Simulation summary

ZrHfN2I2 [Pmm2, orthorhombic] by HSE06 → calculated monolayer bandgap E_g 2.48 eV
NpSbBr6 [C2] by HSE06 → calculated monolayer bandgap E_g 3.44 eV
CoSe [P-3m1, trigonal] by r2SCAN+rVV10 → calculated monolayer bandgap E_g 0.54 eV
Nb3SiTe6 [Pnma, orthorhombic] by r2SCAN+rVV10 → calculated monolayer bandgap E_g 0.00 eV, calculated monolayer band gap in one spin channel 1.03 eV
VSbO2F6 [P-1, triclinic] by r2SCAN+rVV10 → calculated monolayer bandgap E_g 3.72 eV, calculated minimum vertical band gap of the free-standing layer 3.73 eV, calculated SOC-included band gap E_g of the monolayer 3.72 eV
MgPTe3 [R-3] by HSE06 → calculated monolayer bandgap E_g 1.68 eV
Bi2O2BrCl [P4mm, tetragonal] by r2SCAN+rVV10 → calculated monolayer bandgap E_g 2.97 eV, calculated minimum vertical band gap of the free-standing layer 3.58 eV, calculated SOC-included band gap E_g of the monolayer 2.52 eV
C8H7BaNO5 [P-1, triclinic] by r2SCAN+rVV10 → calculated monolayer bandgap E_g 3.27 eV, calculated minimum vertical band gap of the free-standing layer 3.29 eV
Au3Sb2F18 [P2_1/c, monoclinic] by HSE06 → calculated monolayer bandgap E_g 2.77 eV
ScH2Br [R-3m, rhombohedral] by r2SCAN+rVV10 → calculated monolayer bandgap E_g 0.51 eV, calculated minimum vertical band gap of the free-standing layer 0.62 eV
NpCaBr6 [C2/m, monoclinic] by r2SCAN+rVV10 → calculated monolayer bandgap E_g 1.66 eV, calculated minimum vertical band gap of the free-standing layer 1.66 eV
CdBr2 [P6_3mc, hexagonal] by HSE06 → calculated monolayer bandgap E_g 4.57 eV
C8H4CuN2O4 [Pnma] by HSE06 → calculated monolayer bandgap E_g 1.47 eV
AsP3 [Pm, monoclinic] by r2SCAN+rVV10 → calculated monolayer bandgap E_g 1.03 eV
NpI3 [Cmcm, orthorhombic] by HSE06 → calculated monolayer bandgap E_g 2.79 eV
RbC4O3SF9 [P2_1/c, monoclinic] by r2SCAN+rVV10 → calculated monolayer bandgap E_g 6.32 eV, calculated minimum vertical band gap of the free-standing layer 6.32 eV
Ni(NO3)2·2H2O [P2_1/c, monoclinic] by HSE06 → calculated monolayer bandgap E_g 5.03 eV
YPTeSe3 [P-1] by HSE06 → calculated monolayer bandgap E_g 1.60 eV
SnI2O6F2 [P2_1, monoclinic] by HSE06 → calculated monolayer bandgap E_g 5.10 eV
Nb3TeBr3Cl4 [P3m1, trigonal] by HSE06 → calculated monolayer bandgap E_g 1.70 eV
HfP2O6Cl2 [P-3m1, trigonal] by r2SCAN+rVV10 (remark: The exfoliation energy lies outside the usual range, so it may be wrong) → calculated monolayer bandgap E_g 5.59 eV, calculated SOC-included band gap E_g of the monolayer 5.55 eV
CaI2 [P-3m1, trigonal] by HSE06 → calculated monolayer bandgap E_g 4.98 eV
ThP2O6F2 [P-3m1] by r2SCAN+rVV10 → calculated monolayer bandgap E_g 5.89 eV, calculated SOC-included band gap E_g of the monolayer 5.90 eV
Bi2OSe2 [P4/nmm, tetragonal] by r2SCAN+rVV10 → calculated monolayer bandgap E_g 1.09 eV, calculated minimum vertical band gap of the free-standing layer 1.12 eV, calculated SOC-included band gap E_g of the monolayer 0.39 eV
LiZnBr3 [P21/m] by HSE06 → calculated monolayer bandgap E_g 5.07 eV
V2O5H2 [C2/m, monoclinic] by r2SCAN+U+rVV10 → calculated monolayer bandgap E_g 0.74 eV, calculated minimum spin-conserving direct band gap of the monolayer 0.89 eV
VPS4 [C2/m, monoclinic] by HSE06 → calculated monolayer bandgap E_g 1.05 eV
YO4N [Aem2, orthorhombic] by HSE06 → calculated monolayer bandgap E_g 4.78 eV
Sn2PoSe6 [C2/m, monoclinic] by HSE06 → calculated monolayer bandgap E_g 1.47 eV
Ge2O7S [Pmn2_1, orthorhombic] by HSE06 → calculated monolayer bandgap E_g 5.53 eV
ZnPb2O2Cl2 [C2/m, monoclinic] by HSE06 → calculated monolayer bandgap E_g 4.36 eV
CrBr3 [R-3, rhombohedral] by HSE06 → calculated monolayer bandgap E_g 3.14 eV